compound & symmetry & case & method & remark & result \\
\hline
FeNi9Pt2 & P4/mmm & - & r2SCAN+SOC & - & local orbital moment on Fe for spin quantisation along the c axis 0.049 μ_B; local orbital moment on Pt for spin quantisation along the c axis 0.108 μ_B; m_orb(Fe) for M ∥ [110] 0.050 μ_B; m_orb(Pt) for M ∥ [110] 0.108 μ_B \\
La4IrCu3 & Pmm2 & 193Ir Mössbauer spectrum & DFT (r2SCAN) & - & quadrupole splitting ΔE_Q of Ir -3.34 mm/s; V_zz(Ir) -21.7 ×10²¹ V/m²; (V_xx − V_yy)/V_zz at the Ir site 0.08 \\
KNa2HgF6 & R3, rhombohedral & - & DFT (r2SCAN) & - & magnon stiffness constant D 74 meV Å²; exchange constant A 0.19 pJ/m \\
indium(II) sulfide & P-6m2, hexagonal & electrons & r2SCAN+SOC & - & maximum PF/τ at 900 K 23 ×10¹⁰ W/(m K² s) \\
AgAlSnSe4 & I-4 & - & r2SCAN+rVV10 & - & square root of the c-axis mean-square displacement (MSD) of Se at 298 K 0.123 Å; √⟨u_⊥c²⟩ of Se at 298 K 0.122 Å \\
Ba2CaAsO6 & Fm-3m, cubic & - & hybrid DFT (HSE06) & - & calculated band gap E_g 0.2 eV \\
ZnRh1.5V0.5O4 & Fd-3m, cubic & random alloy & hybrid DFT (HSE06) & - & calculated band gap E_g 2.6 eV \\
R-niobia & - & S on the O site, 4i site at (0.15, 0, 0.51), under the growth conditions most favorable for the defect & r2SCAN with HSE06 band edges & further charges may be stable & formation energy in the +4 charge state with the Fermi level at the valence band maximum -9.14 eV; formation energy in the +3 charge state with the Fermi level at the valence band maximum -5.57 eV; formation energy in the +2 charge state with the Fermi level at the valence band maximum -3.49 eV; formation energy in the +1 charge state with the Fermi level at the valence band maximum -0.52 eV; formation energy in the 0 charge state with the Fermi level at the valence band maximum 1.67 eV \\